{"formula": "C14 Laves phase Mg2Cu3Si", "xc": "phonons alone in r²SCAN, at 300 K", "mean free path of electrons at 300 K in r2SCAN, with any correction for spin-orbit coupling [nm]": 21.8, "phonon-limited resistivity at 300 K in r2SCAN, with any correction for spin-orbit coupling [μΩ cm]": 7.09}